Simulation summary

| Compound | Symmetry | Method | Remark | Result |
|---|---|---|---|---|
| Ca2NpO5 | C2/c, #15 | hybrid DFT (HSE06) | - | calculated lowest direct bandgap 3.88 eV |
| BaAgBSe3 | C2/m, #12 | hybrid DFT (HSE06) | - | calculated lowest direct bandgap 1.85 eV; calculated band gap including spin-orbit coupling 1.80 eV |
| Tl3Pr2NdTe6 | C2/m, #12 | hybrid DFT (HSE06) | 4f levels left out | calculated lowest direct bandgap 1.81 eV; calculated band gap including spin-orbit coupling 0.83 eV; calculated lowest direct energy gap with spin–orbit effects 1.64 eV |
| Li7Co5O12 | P-1, #2 | hybrid DFT (HSE06) | - | calculated lowest direct bandgap 2.51 eV |
| KLiPuBr5 | C2/c, #15 | hybrid DFT (HSE06) | - | calculated lowest direct bandgap 3.35 eV |
| C4H11NO4 | Pca21 | hybrid DFT (HSE06) | - | calculated lowest direct bandgap 6.70 eV; calculated band gap including spin-orbit coupling 6.70 eV |
| C10H13NO | P1, #1 | hybrid DFT (HSE06) | - | calculated lowest direct bandgap 5.23 eV; calculated band gap including spin-orbit coupling 5.17 eV |
| Ra2Mg(BO3)2 | R-3m, #166 | hybrid DFT (HSE06) | - | calculated lowest direct bandgap 6.07 eV; calculated band gap including spin-orbit coupling 6.08 eV; calculated lowest direct energy gap with spin–orbit effects 6.08 eV |
| Na2PdCr2O8 | P-1 | hybrid DFT (HSE06) | - | calculated lowest direct bandgap 2.50 eV; calculated band gap including spin-orbit coupling 2.43 eV |
| MoF4 | Fmmm | hybrid DFT (HSE06) | - | calculated lowest direct bandgap 2.18 eV |
| LiIn2TiCl6 | P-1, #2 | hybrid DFT (HSE06) | - | calculated lowest direct bandgap 2.69 eV |
| Nd3RuO7 | Amm2, #38 | DFT (r2SCAN) | 4f levels left out | calculated lowest direct bandgap 1.33 eV |
| Ag2NiMn2S6 | C2/m, #12 | hybrid DFT (HSE06) | - | calculated lowest direct bandgap 1.16 eV |
| Zn2Ge2AsP3 | C2, #5 | GW (G0W0 from r²SCAN) | - | calculated lowest direct bandgap 1.97 eV; quasiparticle weight at the valence band maximum 0.77; spectral weight of the quasiparticle peak at the CBM 0.78; calculated band gap including spin-orbit coupling 1.86 eV; calculated lowest direct energy gap with spin–orbit effects 1.95 eV |
| SrCoF4 | P21 | hybrid DFT (HSE06) | - | calculated lowest direct bandgap 5.15 eV |
| NaSrRhH6 | F-43m | hybrid DFT (HSE06) | - | calculated lowest direct bandgap 4.67 eV; calculated band gap including spin-orbit coupling 4.30 eV; calculated lowest direct energy gap with spin–orbit effects 4.59 eV |
| C16H24CoKO10 | R3, #146 | hybrid DFT (HSE06) | - | calculated lowest direct bandgap 5.59 eV; calculated band gap including spin-orbit coupling 5.54 eV |
| Na3ZnIn3Cl8 | R-3m | hybrid DFT (HSE06) | - | calculated lowest direct bandgap 3.45 eV; calculated band gap including spin-orbit coupling 3.04 eV |
| Ca4BiNSe | Cmcm, #63 | hybrid DFT (HSE06) | - | calculated lowest direct bandgap 1.78 eV; calculated band gap including spin-orbit coupling 1.10 eV; calculated lowest direct energy gap with spin–orbit effects 1.37 eV |
| PaUO4 | P4/mmm, #123 | hybrid DFT (HSE06) | - | calculated lowest direct bandgap 0.39 eV |
| Sr2CuO2ICl | I4mm, #107 | hybrid DFT (HSE06) | - | calculated lowest direct bandgap 2.68 eV; calculated band gap including spin-orbit coupling 2.68 eV |
| CsCoAsCl6 | C2, #5 | hybrid DFT (HSE06) | - | calculated lowest direct bandgap 3.73 eV |
| BaSrAuN | Cmcm, #63 | GW (G0W0 from HSE06) | - | calculated lowest direct bandgap 0.34 eV; quasiparticle weight at the valence band maximum 0.71; spectral weight of the quasiparticle peak at the CBM 0.75; calculated lowest direct energy gap with spin–orbit effects 0.35 eV |
| RbDyZnTe3 | Cmcm, #63 | GW (G0W0 from r²SCAN) | 4f levels left out | calculated lowest direct bandgap 2.69 eV; quasiparticle weight at the valence band maximum 0.78; spectral weight of the quasiparticle peak at the CBM 0.79; calculated band gap including spin-orbit coupling 2.46 eV; calculated lowest direct energy gap with spin–orbit effects 2.46 eV |